First-principles data

* a-Hf0.8Sc0.2O1.38N0.35/GaN gate stack: r2SCAN (remark: a learned potential made the glass) density ρ of the insulating film 8.321 g/cm^3, insulator's high-frequency relative permittivity ε_∞ 4.723
* amorphous Sm0.8Si0.2O1.37N0.15 on Ge: r2SCAN (remark: a learned potential made the glass; this method failed its lab check) density ρ of the insulating film 6.426 g/cm^3, insulator's high-frequency relative permittivity ε_∞ 3.899